Simulation summary

PtTeS4 in P-1 by optB88-vdW → density of states within about 0.4 eV of the Fermi level 0.245 states/eV per atom
anti-CdCl2-type dicesium oxide(11-20) surface, d_slab = 12.4 Å by GGA-PBEsol → surface energy 0.20 J/m²
Hf2WTiC4 in #160, Ti_W[0] center, 32-site supercell, all Δμ = 0 relative to the elemental phases by r²SCAN → formation energy -2.36 eV
HfPdSi in #11 by r²SCAN → lattice constant a 6.572 Å, lattice constant b 3.900 Å, lattice constant c 11.27 Å
Cr16Si2Al9 in Fmm2, far pair by DFT-LDA (remark: doubtful: it includes the strain energy of another functional's geometry) → interaction energy of the pair (negative for attraction) 0.099 eV
Pt3Sb2 in #72 by HSE → theoretical band gap 0.00 eV
lanthanum sulfofluoride in #187 by HSE → theoretical smallest direct gap 2.550 eV; vs observed: LaSF (tetragonal, PbFCl type, P4/nmm): optical gap 3.0 eV (diffuse reflectance)
phi-AgIn2 in #140, Nb_In center, site fraction 1/16 by MACE-MPA-0 (machine-learned potential) → substitution energy 1.41 eV
Cd2Al7GeAs8S2 in #6, close dopant pair by HSE → theoretical gap between filled and empty levels 0.000 eV
ScNi2P2 in #164, Zr_Sc center, site fraction 1/6 by HSE → substitution energy -0.13 eV
HfIrGa5 in #123 by GGA-PBEsol → density of states within about 0.4 eV of the Fermi level 0.366 states/eV per atom, shear modulus (Hill average) 49.30 GPa, Young's modulus (Hill average) 131.1 GPa, elastic constant C11 206.8 GPa, elastic constant C12 63.62 GPa, elastic constant C13 104.4 GPa
RuRh5Pd2 in I4/mmm, neutral Ru vacancy, 32-atom cell by HSE → density of states within about 0.4 eV of the Fermi level 0.958 states/eV per atom